DFT results

crystal; system; functional; remark; result
GaEt3 adsorbed on bare CoSi2(111), ending in a Si-Co-Si trilayer; coverage 0.91 per nm², intact; r2SCAN+rVV10; at best metastable, as a reacted form is lower in r2SCAN+rVV10; "Bader charge on the adsorbate (net, positive for electron loss) -0.10 e; work function change upon adsorption -0.10 eV"
bare Co(0001) surface; reaction aniline → NHPh* + H* (by N-H scission), surface cell area 0.84 nm²; r2SCAN+rVV10; -; "Bader atomic charge of the N atom taking part in the reaction, at the transition state -1.11 e; Bader atomic charge of the H atom taking part in the reaction, at the transition state -0.02 e"
ring fragment cyclo[CH(SiH₂)CHCHCHCH] adsorbed on the Si-terminated TaSi₂(10-12) facet; -; RPBE//rev-vdW-DF2; the same calculation in rev-vdW-DF2 missed its lab check; energy of formation from SiH₄(g), CH₄(g) and H₂(g) 6.10 eV
ZrO₂ in the polar orthorhombic Pca2_1 phase; (101) epitaxial film, in-plane biaxial strain +2%; DFT-LDA; not checked against measurements; "cell length a 5.219 angstrom; lattice parameter b 5.117 angstrom; unit-cell dimension along the c axis 5.041 angstrom"